DFT results

Calculations on thermal ALD of RuAl on Al-terminated RuAl(100) from Ru(acac)2(CO)2, then AlH(CH3)2 (doses: 10 Pa for 2 s then 100 Pa for 10 s, with 5 s purges, acac: acetylacetonate) with a mean-field microkinetic model on optB88-vdW//rev-vdW-DF2 (worse than guessing on published processes) (remark: this model missed its lab check; the model has no sink for the precursor's carbon, so any that stays limits growth; some by-products' volatility is assumed; the cycles deposit an excess of the co-reactant's metal, off the film's composition, with solid Al2O3 favoured; the co-reactant alone keeps depositing its own metal) yield a net Al growth per cycle (400 °C) of 190 atoms/nm² and a net Ru growth per cycle (400 °C) of 0.15 atoms/nm².